Simulation summary

tetragonal rutile SnO2, Sn-site Ag, charge 0, spin 1/2, about C2h symmetry, nucleus: Sn with 6 O at 2.02 to 2.07 Å, 3.74 Å from the atom with the most spin, mean of 2 alike | PBEsol on HSE06 geometries (remark: the isotropic part lacks core polarization) | ¹¹⁹Sn isotropic hyperfine parameter: 24.9 MHz | ¹¹⁹Sn dipolar hyperfine coupling T (A∥ = a_iso + 2T): -5.08 MHz
monoclinic HfO2 (space group P21/c), C–Sn complex (C_O–Sn_Hf), charge -1, spin 1/2, on the O site with 4 Hf at a mean 2.20 Å, about C1 symmetry, nucleus: Sn with 5 O at 2.05 to 2.34 Å and 1 C at 2.06 Å, part of the defect, 2.06 Å from the atom with the most spin | PBEsol on HSE06 geometries (remark: this charge is never the stable one; the isotropic part lacks core polarization) | ¹¹⁹Sn isotropic hyperfine parameter: 621 MHz | ¹¹⁹Sn dipolar hyperfine coupling T (A∥ = a_iso + 2T): -7.12 MHz
cubic Y2O3, Y-site Sn, charge 0, spin 1/2, on the Y site with 6 O at a mean 2.28 Å, about S6 symmetry, nucleus: Sn with 6 O at 2.27 to 2.28 Å, part of the defect and with the most spin | DD-PBE0 on HSE06 geometries (remark: this charge is never the stable one; the isotropic part lacks core polarization) | ¹¹⁹Sn isotropic hyperfine parameter: -23651 MHz | ¹¹⁹Sn dipolar hyperfine coupling T (A∥ = a_iso + 2T): -7.97 MHz
beta-Ga2O3 (space group C2/m), C on O's site next to Sn on Ga's site, charge 0, spin 1/2, on the Ga site with 6 O at a mean 2.00 Å and the O site with 3 Ga at a mean 1.87 Å, about Cs symmetry, nucleus: Sn with 1 C at 2.01 Å and 5 O at 2.05 to 2.18 Å, part of the defect, 2.01 Å from the atom with the most spin | DD-PBE0 on HSE06 geometries (remark: this charge is never the stable one; the isotropic part lacks core polarization) | ¹¹⁹Sn isotropic hyperfine parameter: 701 MHz | ¹¹⁹Sn dipolar hyperfine coupling T (A∥ = a_iso + 2T): -21.4 MHz
wurtzite GaN, Sn–vacancy complex (Sn_Ga–V_Ga), charge 0, spin 1, about Cs symmetry, nucleus: Sn with 4 N at 1.98 to 2.11 Å, part of the defect, 4.62 Å from the atom with the most spin | HSE06 (remark: the isotropic part lacks core polarization) | ¹¹⁹Sn isotropic hyperfine parameter: 14.2 MHz | ¹¹⁹Sn dipolar hyperfine coupling T (A∥ = a_iso + 2T): -0.71 MHz